Computed values

Si(100)-(2×1):Cl with one Cl per dimer atom versus amorphous SiO2 with 4.1 OH nm⁻², initial uptake of SiH3Cl with no inhibitor, precursor partial pressure 10 Pa | transition-state theory on HSE06-D3(BJ)//r²SCAN+rVV10 (no better than guessing on published processes) (remark: r2SCAN+rVV10 missed its lab check on sticking probabilities; first steps on ideal surfaces, not a film's selectivity; one patch of a glass that a learned potential made; the limits are for a further step that takes 1 s or no time; the slab has a lower form; this approach missed its lab check on selectivity) | lower bound for the base-10 logarithm of the ratio of uptake rates on Cl-passivated Si versus SiO2 at 400 °C -20.7 | lower bound for the base-10 logarithm of the ratio of uptake rates on Cl-passivated Si versus SiO2 at 500 °C -19.8 | lower bound for the base-10 logarithm of the ratio of uptake rates on Cl-passivated Si versus SiO2 at 600 °C -19.0 | upper bound of log₁₀ of the uptake rate on chlorine-terminated silicon relative to SiO2 at 400 °C -5.1 | upper bound of log₁₀ of the uptake rate on chlorine-terminated silicon relative to SiO2 at 500 °C -4.4 | upper bound of log₁₀ of the uptake rate on chlorine-terminated silicon relative to SiO2 at 600 °C -3.9